First-principles data

r²SCAN gives C4O4RbTl [C2/m, no. 12] a net moment of 0.0 μB/atom.